Calculated properties

the gas-phase oxidative addition Cu(acac) + Si2H6 → Cu(SiH3)2(acac), acac: acetylacetonate; ωB97X-D3(BJ); activation entropy at 298 K and 1 bar (from separated reactants, singlet path) -154.3 J/(mol K); zero-point contribution to the activation enthalpy (from separated reactants, singlet path) 1.5 kJ/mol
product adduct in the gas-phase ligand-exchange reaction of WO(CH<sub>3</sub>)<sub>2</sub>F<sub>2</sub> with Al(CH<sub>3</sub>)<sub>3</sub> to give WO(CH<sub>3</sub>)<sub>3</sub>F and Al(CH<sub>3</sub>)<sub>2</sub>F, spin multiplicity 1; PW6B95-D3(BJ)//ωB97X-D3(BJ) (ωB97X-V for some structures) (remark: not checked against measurements); enthalpy at 298 K relative to the separated reactants -180.6 kJ/mol
rutile stannic oxide [P4<sub>2</sub>/mnm, #136], gallium-on-tin substitution neighboring a nitrogen-on-oxygen substitution, charge -1, spin 1/2, about C2v symmetry, nucleus: Sn with 6 O at 2.04 to 2.07 Å, 4.76 Å from the atom with the most spin; hybrid DFT (HSE06); net spin on the atom (in its Voronoi cell) -0.001 electrons; net s spin on the atom (in its PAW sphere) -0.001 electrons
bixbyite indium(III) oxide, strontium-on-indium substitution, site 8a, first coordination shell 6 × O, average site–O distance 2.18 Å; r2SCAN with HSE06 band edges (remark: a further charge may be stable; this method missed its lab check); highest stable charge 1 e; lowest stable charge -1 e
amorphous indium zinc oxide with an atomic In:Zn ratio of 1:1, O atom (bonded to 2 In and 2 Zn at 1.94 to 2.27 Å), undefected host, quenched structure no. 5; HSE06 on r2SCAN geometries (remark: such values missed their lab check; a learned potential made the glass; the sign means little, as η is near 1); quadrupole coupling C_Q of ¹⁷O -0.87 MHz
diffusion of the pair of substitutional O and a vacancy on N sites along the Σ5 (310)[001] symmetric tilt grain boundary in rock-salt TiN; RPBE (remark: not checked against measurements); migration barrier (along [001]) 2.89 eV; migration barrier (along [1-30]) 2.44 eV; migration barrier in the easiest direction minus the bulk's -0.57 eV; migration barrier in the easiest direction minus the bulk's, plus the segregation energy -1.47 eV
monoclinic InGaZnO<sub>4</sub> (IGZO) [P2/m, #10], nitrogen-on-oxygen substitution neighboring a silicon-on-gallium substitution, cations ordered, O site, first shell of 2 Ga + 2 Zn with mean distance 2.03 Å, m<sub>tot</sub> = 0 μB at q = +2 and 1 μB at q = +1, metastable (not lowest-energy) state at q = +2; DD-r2SCAN (remark: a lower electronic state was found; such values missed their lab check); relaxation energy (charge +2, from the geometry of charge +1) 1.36 eV
Zn diffusion along the fcc-Cu (001) Σ5 twist grain boundary; DFT (r2SCAN) (remark: this method missed its lab check); migration barrier of the pair of substitutional Zn and a vacancy on Cu sites (along [310]) 0.37 eV; migration barrier of the pair of substitutional Zn and a vacancy on Cu sites (along [-130]) 0.36 eV; migration barrier of the Zn interstitial or interstitialcy (along [310]) 0.33 eV; migration barrier of the Zn interstitial or interstitialcy (along [-130]) 0.33 eV